Simulation summary

Zr3Si3N8 (space group R3), -1.5% biaxial strain in the (0001) plane; DFT-LDA; mean electron mass 1.14 m_e
hcp Hf; AM05; density of states within about 0.2 eV of the Fermi level 0.790 states/eV per atom; Drude plasma energy (mean over directions) 4.253 eV; Drude plasma energy (in the basal plane) 4.161 eV; Drude plasma energy (along c) 4.432 eV; resistivity times mean free path, ρλ (mean over directions) 13.58 10⁻¹⁶ Ω m²; resistivity times mean free path, ρλ (in the basal plane) 15.19 10⁻¹⁶ Ω m²
CaVSi (space group No. 129), constrained to the CaMnSi lattice; GGA-PBEsol; mean distance to the nearest neighbour 2.653 Å; mean distance from the V site to its 4 nearest neighbours 2.513 Å
La<sub>2</sub>VAlO<sub>6</sub> (space group No. 123); GGA-PBEsol; energy of formation -3.22 eV/atom
In<sub>2</sub>Al<sub>2</sub>SbAs<sub>3</sub> (space group No. 6); RPBE (remark: doubtful); hole mass (harmonic mean over directions) 0.134 m_e
wurtzite GaN (space group No. 186), external pressure of 7.5 GPa; GLLB-SC; calculated smallest direct gap 3.276 eV; vs experiment: GaN (wurtzite, P63mc) at ambient pressure: band gap 3.5 eV (300 K)
HfTi3O8 (space group P2/m); GGA-PBE; hole mass (harmonic mean over directions) 2.236 m_e
TiW (space group No. 221), ε<sub>biax</sub> = -0.5% in the (001) plane; GGA-PBEsol; density of states within about 0.2 eV of the Fermi level 1.610 states/eV per atom; mean Fermi velocity 4.599 10⁵ m/s; energy relative to the unstrained cell 0.677 meV/atom; mean in-plane stress, positive in tension -0.965 GPa